Compound & Space group & Case & Functional & Remark & Result \\
\hline
HfMo3Se2Te6 & P3m1 & - & r²SCAN+rVV10 & - & mass density 7.526 g/cm3; average nearest-neighbor distance ⟨d$_{NN}$⟩ 2.699 Å; lattice parameter along the a axis 3.570 Å; cell length c 27.79 Å; average Hf-site bond length (6 nearest neighbors) 2.745 Å \\
PbCdSnTe$_3$ & P3m1 & (0001) biaxial strain, ε = +2.4% & r²SCAN & - & lattice strain perpendicular to the (0001) planes -2.580 % \\
SrNi$_2$Ga$_2$ & P4/nmm & - & OFR2 & - & density of electronic states g(E) within roughly 0.2 eV on either side of the Fermi level 0.702 states/eV per atom \\
Nb$_3$V$_2$Te$_4$ & Cm & - & r²SCAN & - & formation energy -0.4 eV atom⁻¹ \\
Cr$_4$Al$_3$ & I4/mmm & (001) biaxial strain, ε = -0.8% & TASK & doubtful & calculated E$_g$ 0.0 eV \\
Gd$_3$Pd$_3$AlGa$_2$ & Amm2 & - & PET-OMat-S (machine-learned potential) & - & formation energy -0.9 eV atom⁻¹ \\
Cr2Mn3Al & P4/mmm & -0.75% biaxial strain in the (100) plane & MACE-MPA-0 (machine-learned potential) & - & ΔE vs. the undeformed cell 1.348 meV/atom; average in-plane stress (tensile positive) -2.464 GPa \\
BaIrRhO6 & P-31m & - & SOGGA & - & density of electronic states g(E) within roughly 0.4 eV on either side of the Fermi level 0.637 states/eV per atom; spin polarization around the Fermi energy -0.33 %; max. atomic spin moment m$_s$ 0.049 Bohr magnetons \\
VPdS$_2$ & P-6m2 & - & HSE06 & - & formation energy -0.9 eV atom⁻¹ \\
KZnSbBr$_2$Cl$_4$ & C2 & - & PBEsol & - & transverse acoustic velocity v$_T$ in polycrystalline form 1.290 km s⁻¹; Debye temperature Θ$_D$ from the average sound velocity 138.5 K \\
Ti4MoPt3 & P4/mmm & - & r²SCAN & - & mean atomic volume 16 Å3/atom \\
Ba$_2$Au$_3$Ge & Imm2 & - & LDA & doubtful: it includes the strain energy of another functional's geometry & formation energy -0.7 eV atom⁻¹ \\